| crystal | symmetry | case | functional | remark | result |
|---|---|---|---|---|---|
| ScRhZn4 | F-43m | neutral B interstitial, 24-atom cell, from the pure elements | PBEsol | - | energy of formation 2.73 eV |
| MnIr3 | I4/mmm, tetragonal | - | PBEsol | - | density of electronic states g(E) within roughly 0.4 eV on either side of the Fermi level 0.898 states/eV per atom; maximum site-projected spin moment 2.463 μB |
| Y5PtSe4 | I4/mmm | (100) surface, 8.0 Å film | r2SCAN | - | surface energy 1.10 J m⁻² |
| Sc2Bi2Sb2Te9 | Cm, monoclinic | two-dimensional (2D) nanosheet, 1 layer | r²SCAN+D3(BJ) | - | CBM depth below vacuum 4.18 eV |
| YRuIrB2 | I-4m2, tetragonal | substitutional Pt on the Ru site (PtRu), 1 in 5 | PBEsol | - | substitution energy -0.41 eV |
| PdAu | Pmma, orthorhombic | (100) face, 11.7 Å film | r2SCAN | - | surface energy 1.18 J m⁻² |
| NaCdVO4 | Cmcm, orthorhombic | substitutional S on the O site (S_O) (2-fold site), 1 in 16 | HSE06 | - | substitution energy 2.33 eV |
| YScAgZn | F-43m, cubic | substitutional Hg on the Zn site (HgZn), 1 in 8 | r2SCAN | - | lattice parameter a 7.008 angstrom; average distance from the dopant site to its 8 nearest neighbors 3.078 angstrom; volumetric strain based on volume per atom 0.817 % |
| RaTe (radium telluride) | Fm-3m, cubic | (110) face, 12.6 Å film | r2SCAN | - | CBM depth below vacuum 2.18 eV |
| Au2PdCu3 | P4/mmm, tetragonal | - | r2SCAN | - | density of electronic states g(E) within roughly 0.4 eV on either side of the Fermi level 0.285 states/eV per atom |
| Sc2Ti2Sn2O | I4/mmm | (100) surface, 6.2 Å film | HISS | doubtful: it includes the strain energy of another functional's geometry | surface energy 1.40 J m⁻² |
| FeAg3F7 | Cmmm, orthorhombic | - | HSE06 | not the ground state | formation energy from the elements -1.69 eV atom⁻¹ |
| BaScO3 | Pm-3m, cubic | substitutional Bi on the Sc site (BiSc), 1 in 8 | PET-OMAD-S (machine-learned potential) | - | substitution energy 3.81 eV |
| CaZn2GaSi | - | (100) film, about 8 Å thick (on the ordered crystal's own axes), with La for the outermost Ca | optB88-vdW | - | work function 3.49 eV |
| TaMo2CN2 | P-6m2 | (11-20) surface, 7.2 Å film | HISS | - | density of electronic states g(E) within roughly 0.2 eV on either side of the Fermi level 0.358 states/eV per atom |
| InGa2N2As | P3m1 | (11-20) surface, 5.3 Å film | optB88-vdW | doubtful: it includes the strain energy of another functional's geometry | surface energy 0.85 J m⁻² |